We ran transition-state theory on r2SCAN+rVV10 on the reaction Ru(tmm)(CO)3 → Ru(tmm)(CO)2* + CO* (Ru(tmm)(CO)3 = tricarbonyl(trimethylenemethane)ruthenium) at a full inhibitor layer of 1,3-dimethylimidazol-2-ylidene (bound by IMe → C5H7N2* + ½ H2; 3.4 per nm²), less one molecule per cell, on bare TiN(100) slab (1.78 nm² surface unit cell, gas-phase pressure of 10 Pa) (remark: not checked against measurements; a higher saddle may lie on the way; an unconfirmed saddle; its electronic state is in doubt; with estimated vibrations) and found that its Arrhenius activation energy for reaction from the adsorbed state (250 °C) is 1.40 eV, its log10 A (s⁻¹), reaction from the adsorbed state, 250 °C is 11.3, its log10 of the first-order rate constant for reaction of the adsorbed species, in s⁻¹, at 250 °C is -2.2, its base-10 logarithm of the reverse rate coefficient in s⁻¹ at 250 °C is 3.3 and its log10 of the forward turnover frequency in s⁻¹ at 250 °C, neglecting the reverse reaction is -8.7.
We ran transition-state theory on optB88-vdW//r2SCAN+rVV10 on the reaction O-H* + HfCl4 → O-HfCl3* + HCl at a full inhibitor layer of benzoic acid (bound by PhCOOH + OH* → C7H5O2* + H2O; 5.0 per nm²) on a-HfO<sub>2</sub> slab with 6.7 surface OH per nm² (1.19 nm² surface unit cell, gas-phase pressure of 10 Pa) (remark: not checked against measurements; from a constrained structure, not a true saddle; one patch of a glass that a learned potential made; the final products' energy is unknown; with estimated vibrations) and found that its lg(r<sub>net</sub> / s⁻¹) per site, competing pathways excluded, T = 150 °C is -44.8, its lg(r<sub>net</sub> / s⁻¹) per site, competing pathways excluded, T = 250 °C is -36.5 and its lg(r<sub>net</sub> / s⁻¹) per site, competing pathways excluded, T = 350 °C is -30.8.